Computed values

Compound; Symmetry; Method; Result
CsRbK2Cl4; #10; DSH; computed band gap 8.77 eV
Y6Ge2TeSe3; #5; SevenNet-l3i5 (machine-learned potential); bulk modulus 61 GPa